α-cristobalite SiO2(101) with 4.9 single silanols per nm², band of the Ru-C stretch of CH bonded to two C and Ru (mixed with the skeletal bend at Ru bonded to five C and two O; skeletal bend at CH bonded to two C and Ru; one mode per cell) at the reacting site after the step O-H* + Ru(EtCp)(dmpd) → O-Ru(EtCp)* + Hdmpd (dmpd = 2,4-dimethylpentadienyl), 1.6 nm² cell | PBEsol (remark: not checked against measurements; the product may have lower forms; less sure, as it couples to atoms that were held) | infrared intensity (per cell, field normal to the surface): 0.7 km/mol
adsorbate-free Si(001)-(2x1), band of the bend of GeH bonded to three Si (2 modes per cell) at the reacting site after the step PH3(g) → PH2* + H* (at the two atoms of one dimer (bare Si and bare Ge)), 2.4 nm² cell | PBEsol (remark: not checked against measurements; the product may have lower forms; rough, from few k-points) | infrared intensity (per cell, summed over both in-plane directions): 790 km/mol